Simulation summary

InAl2P3 [Cc], (010) slab, 5.9 Å film / DFT-r2SCAN / ionization energy: 5.64 eV
α-ZrI2, freestanding sheet, 4 layers / r²SCAN+D3(BJ) / ionization energy: 4.10 eV
ordered Ga0.4Al0.6N [I4/mmm], (110) slab, 8.2 Å film / DFT-r2SCAN / ionization energy: 4.67 eV
MgCuP [P63mc], (11-20) surface, 11.8 Å film / DFT-r2SCAN / ionization energy: 3.83 eV
CaAgAsO4 [I-4], (100) surface, 5.6 Å film / DFT-PBEsol / ionization energy: 6.43 eV
ZrNH [F-43m], (110) slab, 8.8 Å film / DFT-PBEsol / ionization energy: 4.38 eV
TaS2H [R3m], sheet, 4 layers / HSE12 (remark: doubtful) / ionization energy: 6.89 eV
MgH2OCl2 [Pnma], (001) slab, 16.9 Å film / DFT-r2SCAN / ionization energy: 5.96 eV